SOGGA11-X gives orthorhombic GaIn<sub>5</sub>P<sub>4</sub>Sb<sub>2</sub> [Pmm2, orthorhombic] a calculated minimum direct energy gap of 2.157 eV.